{"compound": "gas-phase abstraction Ru(Me-amd)2(CO)2 + CH3 → Ru(CH3NC(CH3)NCH2)(Me-amd)(CO)2 + CH4", "system": "Me-amd: N,N'-dimethylacetamidinate", "method": "ωB97M-V//ωB97X-D3(BJ)", "remark": "this method missed its lab check on transition metals' reaction enthalpies", "reaction enthalpy at 298 K [kJ/mol]": -85.0, "Gibbs energy of reaction at 100 °C and 1 bar [kJ/mol]": -79.6, "Gibbs energy of reaction at 200 °C and 1 bar [kJ/mol]": -79.0, "Gibbs energy of reaction at 300 °C and 1 bar [kJ/mol]": -78.5, "Gibbs energy of reaction at 400 °C and 1 bar [kJ/mol]": -78.1}
{"compound": "homogeneous gas-phase protolytic reaction between MoF5I and HI producing MoF4I2 and HF", "method": "PBE0-D3(BJ)//ωB97X-D3(BJ)", "remark": "the same calculation in ωB97M-V missed its lab check on transition metals' reaction enthalpies", "reaction enthalpy at 298 K [kJ/mol]": 5.9}
{"compound": "the gas-phase ligand exchange Ti(CH3)Cl3 + Zn(C2H5)2 → Ti(C2H5)(CH3)Cl2 + Zn(C2H5)Cl", "method": "CCSD(T)//ωB97X-D3(BJ)", "remark": "not checked against measurements", "reaction enthalpy at 298 K [kJ/mol]": 9.5}
{"compound": "gas-phase ligand exchange between W(CH3)3Br2 and Al(CH3)3 to form W(CH3)4Br and Al(CH3)2Br", "method": "PW6B95-D3(BJ)//ωB97X-D3(BJ)", "remark": "not checked against measurements; strong spin-orbit coupling is left out", "reaction enthalpy at 298 K [kJ/mol]": -3.7}
{"compound": "gas-phase ligand exchange between Ti(CH3)Cl3 and Al(C2H5)3 to form Ti(C2H5)(CH3)Cl2 and Al(C2H5)2Cl", "method": "CCSD(T)//ωB97X-D3(BJ)", "remark": "not checked against measurements", "reaction enthalpy at 298 K [kJ/mol]": -8.1}
{"compound": "homogeneous gas-phase protolytic reaction between Sn(CH3)4 and CH3SH producing Sn(CH3S)(CH3)3 and CH4", "method": "ωB97M-V//ωB97X-D3(BJ)", "reaction enthalpy at 298 K [kJ/mol]": -81.5, "Gibbs energy of reaction at 100 °C and 1 bar [kJ/mol]": -78.2, "Gibbs energy of reaction at 200 °C and 1 bar [kJ/mol]": -76.7, "Gibbs energy of reaction at 300 °C and 1 bar [kJ/mol]": -75.0, "Gibbs energy of reaction at 400 °C and 1 bar [kJ/mol]": -73.1}
{"compound": "reaction Rh(acac) + HBr → RhH(acac)Br in the gas phase", "system": "acac: acetylacetonate", "method": "ωB97M-V//ωB97X-D3(BJ)", "remark": "this method missed its lab check on transition metals' reaction enthalpies; a ground state's spin is unsure", "reaction enthalpy at 298 K [kJ/mol]": -163.1, "Gibbs energy of reaction at 100 °C and 1 bar [kJ/mol]": -104.5, "Gibbs energy of reaction at 200 °C and 1 bar [kJ/mol]": -88.3, "Gibbs energy of reaction at 300 °C and 1 bar [kJ/mol]": -72.1, "Gibbs energy of reaction at 400 °C and 1 bar [kJ/mol]": -55.9}
{"compound": "gas-phase insertion reaction of GeH2 with TaCl5 giving Ta(GeH2Cl)Cl4", "method": "ωB97M-V//ωB97X-D3(BJ)", "remark": "this method missed its lab check on transition metals' reaction enthalpies; the bond is only partly broken in the product", "reaction enthalpy at 298 K [kJ/mol]": -141.7, "Gibbs energy of reaction at 100 °C and 1 bar [kJ/mol]": -83.7, "Gibbs energy of reaction at 200 °C and 1 bar [kJ/mol]": -68.1, "Gibbs energy of reaction at 300 °C and 1 bar [kJ/mol]": -52.7, "Gibbs energy of reaction at 400 °C and 1 bar [kJ/mol]": -37.5}
{"compound": "the gas-phase protolysis SiCl4 + PH3 → PH2SiCl3 + HCl", "method": "CCSD(T)//ωB97X-D3(BJ)", "reaction enthalpy at 298 K [kJ/mol]": 64.8}
{"compound": "gas-phase reaction Hf(CH3)2Cp2 + Si(OH)(NH2)3 → Hf(OSi(NH2)3)(CH3)2Cp + CpH", "system": "second reactant: a molecular model of a silanol on nitride; surface modeled: silicon nitride", "method": "ωB97M-V//ωB97X-D3(BJ)", "remark": "not checked against measurements; the new group bends back onto the metal, which a surface may not allow", "reaction enthalpy at 298 K [kJ/mol]": -6.6, "Gibbs energy of reaction at 100 °C and 1 bar [kJ/mol]": -4.9, "Gibbs energy of reaction at 200 °C and 1 bar [kJ/mol]": -3.6, "Gibbs energy of reaction at 300 °C and 1 bar [kJ/mol]": -2.1, "Gibbs energy of reaction at 400 °C and 1 bar [kJ/mol]": -0.4}
{"compound": "gas-phase ligand exchange Ir(hfac)(CO)2 + Al(CH3)3 → Ir(CH3)(CO)2 + Al(hfac)(CH3)2", "system": "hfac: hexafluoroacetylacetonate", "method": "PBE0-D3(BJ)//ωB97X-D3(BJ)", "remark": "not checked against measurements", "reaction enthalpy at 298 K [kJ/mol]": -17.7}
{"compound": "gas-phase ligand exchange between AlH(CH3)2 and SiCl(CH3)3 to form AlH(CH3)Cl and Si(CH3)4", "method": "ωB97M-V//ωB97X-D3(BJ)", "remark": "not checked against measurements", "reaction enthalpy at 298 K [kJ/mol]": -55.0, "Gibbs energy of reaction at 100 °C and 1 bar [kJ/mol]": -49.0, "Gibbs energy of reaction at 200 °C and 1 bar [kJ/mol]": -47.7, "Gibbs energy of reaction at 300 °C and 1 bar [kJ/mol]": -46.4, "Gibbs energy of reaction at 400 °C and 1 bar [kJ/mol]": -45.2}
{"compound": "protonolysis reaction HfCl4 + (CH3)2NNH2 → Hf(CH3N(CH3)NH)Cl3 + HCl in the gas phase", "method": "r2SCAN-D4//ωB97X-D3(BJ)", "remark": "the same calculation in ωB97M-V missed its lab check on transition metals' reaction enthalpies", "reaction enthalpy at 298 K [kJ/mol]": 15.6}
{"compound": "gas-phase ligand exchange between SnCl2 and SiF4 to form SnClF and SiClF3", "method": "PBE0-D3(BJ)//ωB97X-D3(BJ)", "remark": "not checked against measurements", "reaction enthalpy at 298 K [kJ/mol]": 76.3}
{"compound": "gas-phase oxidative addition of H2O to Ir(CH2CHCH2)(CO)2 to form IrH(CH2CHCH2)(OH)(CO)2", "method": "ωB97M-V//ωB97X-D3(BJ)", "remark": "this method missed its lab check on transition metals' reaction enthalpies", "reaction enthalpy at 298 K [kJ/mol]": 22.3, "Gibbs energy of reaction at 100 °C and 1 bar [kJ/mol]": 80.5, "Gibbs energy of reaction at 200 °C and 1 bar [kJ/mol]": 95.8, "Gibbs energy of reaction at 300 °C and 1 bar [kJ/mol]": 111.0, "Gibbs energy of reaction at 400 °C and 1 bar [kJ/mol]": 125.9}
{"compound": "gas-phase ligand exchange Mo(CH2CHCH2)Cp(CO)2 + SiH2I2 → MoCpI(CO)2 + SiH2ICH2CHCH2", "method": "PBE0-D3(BJ)//ωB97X-D3(BJ)", "remark": "not checked against measurements", "reaction enthalpy at 298 K [kJ/mol]": 71.4}
{"compound": "gas-phase abstraction W((CH3)3CN)2(N(CH3)2)2 + CH3 → W(CH3C(CH2)(CH3)N)((CH3)3CN)(N(CH3)2)2 + CH4", "method": "PW6B95-D3(BJ)//ωB97X-D3(BJ)", "remark": "the same calculation in ωB97M-V missed its lab check on transition metals' reaction enthalpies", "reaction enthalpy at 298 K [kJ/mol]": -13.2}
{"compound": "O + Al(CH3)3 → OH + Al(CH2)(CH3)2 (abstraction, gas phase)", "method": "PW6B95-D3(BJ)//ωB97X-D3(BJ)", "reaction enthalpy at 298 K [kJ/mol]": -17.0}
{"compound": "gas-phase OA reaction Ir(C2H4)(acac) + CH3OH ⟶ IrH(C2H4)(CH3O)(acac)", "system": "acac: acetylacetonate", "method": "ωB97M-V//ωB97X-D3(BJ)", "remark": "this method missed its lab check on transition metals' reaction enthalpies", "reaction enthalpy at 298 K [kJ/mol]": -115.7, "Gibbs energy of reaction at 100 °C and 1 bar [kJ/mol]": -50.8, "Gibbs energy of reaction at 200 °C and 1 bar [kJ/mol]": -33.2, "Gibbs energy of reaction at 300 °C and 1 bar [kJ/mol]": -15.8, "Gibbs energy of reaction at 400 °C and 1 bar [kJ/mol]": 1.4}
{"compound": "the gas-phase protolysis TiCl4 + HBr → TiBrCl3 + HCl", "method": "PBE0-D3(BJ)//ωB97X-D3(BJ)", "remark": "the same calculation in ωB97M-V missed its lab check on transition metals' reaction enthalpies", "reaction enthalpy at 298 K [kJ/mol]": -1.3}
{"compound": "gas-phase ligand exchange between TiHBr3 and SiH4 to form TiH2Br2 and SiH3Br", "method": "CCSD(T)//ωB97X-D3(BJ)", "remark": "not checked against measurements", "reaction enthalpy at 298 K [kJ/mol]": 124.6}
{"compound": "gas-phase reaction WCl5 + SiH3OH → W(OSiH3)Cl4 + HCl", "system": "second reactant: a molecular model of a lone silanol, in its smallest model; surface modeled: silica", "method": "ωB97M-V//ωB97X-D3(BJ)", "remark": "not checked against measurements; strong spin-orbit coupling is left out", "reaction enthalpy at 298 K [kJ/mol]": -47.7, "Gibbs energy of reaction at 100 °C and 1 bar [kJ/mol]": -42.1, "Gibbs energy of reaction at 200 °C and 1 bar [kJ/mol]": -40.4, "Gibbs energy of reaction at 300 °C and 1 bar [kJ/mol]": -38.7, "Gibbs energy of reaction at 400 °C and 1 bar [kJ/mol]": -37.1}
{"compound": "gas-phase ligand exchange Pt(acac)2 + SiH(CH3)3 → PtH(acac) + Si(CH3)3(OC(CH3)(CHC(CH3)(O)))", "system": "acac: acetylacetonate", "method": "PW6B95-D3(BJ)//ωB97X-D3(BJ)", "remark": "not checked against measurements", "reaction enthalpy at 298 K [kJ/mol]": 109.7}
{"compound": "homogeneous gas reaction WO2Cl2 + SiCl3 → WO2Cl + SiCl4 (abstraction route)", "method": "PW6B95-D3(BJ)//ωB97X-D3(BJ)", "remark": "the same calculation in ωB97M-V missed its lab check on transition metals' reaction enthalpies; strong spin-orbit coupling is left out", "reaction enthalpy at 298 K [kJ/mol]": -4.6}
{"compound": "gas-phase ligand exchange Ti(CH3)2Cp2 + BH3 → TiH(CH3)Cp2 + BH2CH3", "method": "r2SCAN-D4//ωB97X-D3(BJ)", "remark": "not checked against measurements", "reaction enthalpy at 298 K [kJ/mol]": -46.7}
{"compound": "the gas-phase protolysis B(CH3)3 + PH3 → CH3B(CH3)PH2 + CH4", "method": "CCSD(T)//ωB97X-D3(BJ)", "reaction enthalpy at 298 K [kJ/mol]": -18.9}
{"compound": "the gas-phase protolysis Ti(N(CH3)2)4 + HI → Ti(N(CH3)2)3I + HN(CH3)2", "method": "r2SCAN-D4//ωB97X-D3(BJ)", "remark": "the same calculation in ωB97M-V missed its lab check on transition metals' reaction enthalpies", "reaction enthalpy at 298 K [kJ/mol]": -104.2}
{"compound": "gas-phase ligand exchange between Ti(C2H5)F3 and Zn(C2H5)2 to form Ti(C2H5)2F2 and Zn(C2H5)F", "method": "PW6B95-D3(BJ)//ωB97X-D3(BJ)", "remark": "not checked against measurements", "reaction enthalpy at 298 K [kJ/mol]": 86.7}
{"compound": "gas-phase protolysis Cu(P(CH3)3)Cp + N2H4 → Cu(P(CH3)3)(NH2NH) + CpH", "method": "r2SCAN-D4//ωB97X-D3(BJ)", "remark": "the same calculation in ωB97M-V missed its lab check on transition metals' reaction enthalpies", "reaction enthalpy at 298 K [kJ/mol]": 114.4}
{"compound": "the gas-phase ligand exchange Pt(CH3)2(cod) + SiH2I2 → Pt(CH3)(cod)I + SiH2ICH3", "system": "cod: 1,5-cyclooctadiene", "method": "PW6B95-D3(BJ)//ωB97X-D3(BJ)", "remark": "not checked against measurements", "reaction enthalpy at 298 K [kJ/mol]": -85.5}
{"compound": "homogeneous gas-phase protolytic reaction between TiClI3 and HCl producing TiCl2I2 and HI", "method": "CCSD(T)//ωB97X-D3(BJ)", "remark": "the same calculation in ωB97M-V missed its lab check on transition metals' reaction enthalpies", "reaction enthalpy at 298 K [kJ/mol]": -2.4}
{"compound": "homogeneous gas reaction RhCl(CO)2 + GeH3 → Rh(CO)2 + GeH3Cl (abstraction route)", "method": "PW6B95-D3(BJ)//ωB97X-D3(BJ)", "remark": "the same calculation in ωB97M-V missed its lab check on transition metals' reaction enthalpies", "reaction enthalpy at 298 K [kJ/mol]": -57.3}